Simulation summary

Calculations on an O atom (bonded to 1 Ga and 3 Zn; 3.15 Å from the defect) at interstitial H (charge +1; as a hydroxyl; nearest metals Ga at 2.3 Å, Zn at 2.6 Å, Ga at 2.7 Å, Zn at 2.9 Å and Zn at 3.1 Å) in amorphous Ga-Zn oxide (Ga:Zn = 1:5) with LAK on r2SCAN geometries (remark: such values missed their lab check; a learned potential made the glass) yield a NQCC C_Q for ¹⁷O of 2.14 MHz. With DFT-r2SCAN, we obtain for the coherent (111) twin boundary in cadmium telluride (CdTe) (space group F-43m, No. 216) (rotation twin) an expansion normal to the fault plane of 0.011 angstrom and an electron potential energy discontinuity at the fault, positive if higher on the cation-face side of 0.008 eV. Calculations on tantalum- and nitrogen-doped tetragonal HfO2 (space group P42/nmc) with Ta on 3.12% of the cation sites and N on 1.56% of the anion sites (cell and ions relaxed to zero stress, single Hf31TaO63N SQS cell) with r2SCAN+rVV10 (remark: this method missed its lab check; the tetragonal cell is distorted, and is tetragonal only on average) yield an energy relative to the polar orthorhombic Pca2_1 phase of 77.6 meV per formula unit. With ωB97X-D3(BJ), we obtain for gaseous TiF4(OMe2)⁻ (doublet, anion of: (dimethyl ether)tetrafluorotitanium) a q_Hirshfeld(Ti) of 0.40 e, a least positive Hirshfeld partial charge among the fluorine atoms of -0.38 e, a most positive Hirshfeld charge on a single F atom of -0.35 e, a Hirshfeld charge on the dimethyl ether ligand of 0.03 e, a Ti Hirshfeld spin population of 0.90 and a minimum stockholder (Hirshfeld) spin population at an individual F atom of 0.01. With LAK on r2SCAN geometries, we obtain for an O atom (bonded to 2 In and 2 Zn; to 3 In and 1 Zn without the defect; 2.53 Å from the defect) at an O vacancy holding one H (charge -1; as H on metal; the missing O was bonded to 3 In and 1 Zn; nearest metals In at 1.7 Å, In at 2.1 Å, In at 2.5 Å, In at 2.7 Å and Zn at 3.7 Å) in amorphous In-Ga-Zn oxide (In:Ga:Zn = 3:1:2) (remark: such values missed their lab check; a learned potential made the glass; it may ionize in a larger cell; metals trap two of the electrons, and in HSE06 such forms are almost never as stable as charge +1) a NQCC C_Q for ¹⁷O of 2.68 MHz. With rev-vdW-DF2//r2SCAN+rVV10, we obtain for MoO2Cl2 adsorbed on a full inhibitor layer of bis(dimethylamino)dimethylsilane (bound by SiMe2(NMe2)2 + H* → SiC4H12N* + C2H7N; 1.8 per nm²) on amorphous Al2O3 with 7.2 OH per 100 Å² of surface (lateral cell area: 1.11 nm²) (remark: not checked against measurements; includes a rearrangement of the surface; one patch of a glass that a learned potential made; the slab has a lower form) a molecular E_ads, negative for exothermic adsorption of -1.20 eV. Calculations on the gas-phase ligand exchange Ni(CH2CHCH2)Cp + SiH3N(CH3)2 → Ni(N(CH3)2)Cp + SiH3CH2CHCH2 with ωB97M-V//ωB97X-D3(BJ) (remark: not checked against measurements) yield an enthalpy of reaction at 298 K of 87.4 kJ mol⁻¹, a Δ_rG(100 °C, 1 bar) of 73.6 kJ mol⁻¹, a Δ_rG(200 °C, 1 bar) of 70.4 kJ mol⁻¹, a Δ_rG(300 °C, 1 bar) of 67.3 kJ mol⁻¹ and a Δ_rG(400 °C, 1 bar) of 64.2 kJ mol⁻¹. Calculations on randomly placed P atoms on Si sites in WSi2 (space group I4/mmm) (3.2 per 100 lattice sites, or 5% of the Si sites) with LDA on PBEsol geometries yield a N(E_F) of 0.17 states/(eV atom).